Computed values

Crystal; Space group; Functional; Result
CoNiZnGe; F-43m; r2SCAN meta-GGA; "unscreened plasma energy of free electrons 6.14 eV; lowest plasmon 18.73 eV; sunlight absorbed by an opaque piece 44 %; daylight through a 10 nm film 29 %; mean interband ε2 from 800 to 2500 nm 9.7"
CsK2F3; P-3m1; r²SCAN + SOC; "valence spin splitting 0.00 meV; valence spin splitting coefficient α 0.00 eV Å; conduction spin splitting 0.00 meV; conduction spin splitting coefficient α 0.00 eV Å"
NaY(PO4)F; C2/m; r2SCAN meta-GGA; "elastic constant (C44) 47.2 GPa; elastic constant (C55) 74.1 GPa; elastic constant (C66) 28.4 GPa; elastic constant (C15) 5.2 GPa; elastic constant (C25) -14.1 GPa; elastic constant (C35) 4.0 GPa"
Zr2PdGa; P4/mmm; r2SCAN meta-GGA; "quadrupole coupling size (Pd) 65.4 MHz; highest NQR line (Pd) 19.6 MHz; field gradient Vzz (Ga) -6.57 ×10²¹ V/m²; field gradient's asymmetry (Ga) 0.00; quadrupole coupling size (Ga) 27.2 MHz; highest NQR line (Ga) 13.6 MHz"
NaBa2AgH6; Fm-3m; r2SCAN meta-GGA; "energy above hull 48 meV/atom; cohesive energy 2.60 eV/atom; density 4.66 g/cm³"
AgGa2Sn2; P4/mbm; r2SCAN meta-GGA; formation energy 0.2 eV/atom
KNpN2; C2/m; r2SCAN meta-GGA; "energy above hull 0.0 meV/atom; cohesive energy 4.83 eV/atom; density 7.21 g/cm³; formation energy with spin-orbit coupling -1.147 eV/atom"
TaRhCu2; I-4m2; r2SCAN meta-GGA; volume 14 Å³/atom
C7H9NO3; P212121; r²SCAN+rVV10; "nearest neighbours (C–H) 1.08 Å; nearest neighbours (C–O) 1.22 Å; nearest neighbours (O–N) 1.23 Å"
Sr3Al2HfO8; P-3m1; r²SCAN + SOC; "valence spin splitting 0.00 meV; valence spin splitting coefficient α 0.00 eV Å; conduction spin splitting 0.00 meV; conduction spin splitting coefficient α 0.00 eV Å"
Ca3Pt6SiB2; R-3m; r2SCAN meta-GGA; formation energy -0.9 eV/atom
PbYbF5; C2/c; r2SCAN meta-GGA; "sizes of spin moments (with spin-orbit coupling, Yb) 0.89 μB; net spin moment (with spin-orbit coupling) 0.92 μB per formula unit"